Computed values

unsupported (100) nanosheet comprising 6 cationic layers of orthorhombic Pca21-HfO2, polarization along c, 1×2 supercell of 51 Å², unpassivated, 1 Al on Hf sites and 1 F on O sites, dopants in the first subsurface cation layer | r2SCAN+rVV10 (remark: this method missed its lab check; includes a lasting rearrangement of the host; the doped film is only metastable with the dopants in the middle; includes a rearrangement of a face with the dopants in the middle) | energy change on moving Al from the slab center to the given site (negative if downhill) -0.523 eV per Al
substrate-free ZrO2 film 6 cation layers thick, cut parallel to the (101) plane of the tetragonal P42/nmc crystal, Miller indices for a 3.6 × 3.6 × 5.2 Å cell, 1×2 supercell, unpassivated, 2 Al_Zr + 1 V_O per 91 Å² cell, dopants in the surface cation layer | LDA on r2SCAN+rVV10 geometries (remark: the same calculation in r2SCAN+rVV10 missed its lab check) | energy change on moving Al from the slab center to the given site (negative if downhill) -0.231 eV per Al